Crystal, Space group, System, Method, Remark, Result
ZrTiPt2Pd4, "P4/mmm, #123", -, MS-B86bl, "doubtful: the average over energy may be far from the value at the Fermi level itself, and can even change the other way", density of states within about 0.4 eV of the Fermi level 0.433 states/eV per atom
tetragonal Pt3Al, "P4/mbm, #127", "Zn atom occupying an Al lattice site (Zn_Al), x_Zn = 12.5%", HSEsol, "doubtful: the k-mesh, or the interpolation on it, may be too coarse", density of states within about 0.4 eV of the Fermi level 0.411 states/eV per atom
Ag2In2STe3, "C2, #5", -, hybrid DFT (HSE06), -, bulk modulus 42 GPa
Bi4As2S3, P-3m1, "Te substituting for As, 1 in 8", PET-MAD-S 1.6+D3(BJ) (machine-learned potential), -, substitution energy -0.22 eV
Na2CaZn2O4, "C2/m, #12", "Au atom occupying a Zn lattice site (Au_Zn), site fraction 1/6", r2SCAN+D4, -, theoretical widest gap near the Fermi level 2.166 eV; theoretical gap between filled and empty levels 0.304 eV
MnCrF5, C2/c, "Ga substituting for Mn, 1 in 4", hybrid DFT (HSE06), -, substitution energy 2.37 eV
FePtCu2, I-4m2, "(100) surface, 3.7 Å film", DFT (r2SCAN), -, density of states within about 0.2 eV of the Fermi level 0.616 states/eV per atom; largest spin moment on one atom 3.445 μB
InGaSe2, "Pmm2, #25", -, vdW-DF2, -, volume 31.1 Å³ per atom
NbW2AlN4, "P3m1, #156", -, DFT (PBEsol), -, formation energy -0.62 eV per atom
Sn2Ge3SeTe4, "R3m, #160", -, rev-vdW-DF2, -, mean electron effective mass 0.30 electron masses
NbV4B6, Cmmm, "Fe substituting for V (site 2 of 2), 1 in 16", DFT (r2SCAN), -, density of states within about 0.4 eV of the Fermi level 0.339 states/eV per atom; spin polarisation near the Fermi level -0.38 %; net spin moment of the cell 2.966 μB; largest spin moment on one atom 2.399 μB
InAl3N2P2, "P3m1, #156", -, DFT (PBEsol), -, density of states within about 0.2 eV of the Fermi level 0.100 states/eV per atom; shear modulus (Hill average) 45.99 GPa; Young's modulus (Hill average) 120.6 GPa; elastic constant C11 157.8 GPa; elastic constant C12 70.21 GPa; elastic constant C13 69.71 GPa
Hf3Zn3N, "Fd-3m, #227", "Pt atom occupying a Zn lattice site (Pt_Zn) (6-fold site), site fraction 1/12", DFT (PBEsol), -, substitution energy -1.60 eV
gittinsite (CaZrSi2O7), -, "Ge atom occupying a Si lattice site (Ge_Si), site fraction 1/6", hybrid DFT (HSE06), -, theoretical widest gap near the Fermi level 6.619 eV; theoretical gap between filled and empty levels 6.619 eV
Au7Ag5, "C2/m, #12", "Zn atom occupying an Ag lattice site (Zn_Ag) (next to 5 Ag and 7 Au), site fraction 1/15", DFT-LDA, doubtful, density of states within about 0.4 eV of the Fermi level 0.242 states/eV per atom
BaMnS4Y, "P2_1/m, #11", "neutral Mn antisite on the Y site, periodic cell with 28 atoms", DFT (PBEsol), -, density of states within about 0.4 eV of the Fermi level 0.318 states/eV per atom; spin polarisation near the Fermi level 83.94 %; net spin moment of the cell 20 μB; largest spin moment on one atom 4.032 μB